Computed values

| formula | case | method | remark | reverse energy barrier [eV] |
|---|---|---|---|---|
| Ga3≡N• dangling bond near the SiO2/polar GaN interfaces | 0.8 Å into the GaN from interface 2, the N face, (000-1), of GaN against SiO2, total charge 0, reaction: N• + H2 → N-H + H | r²SCAN+rVV10 | one path at one site in one model; not checked against measurements | 0.67 |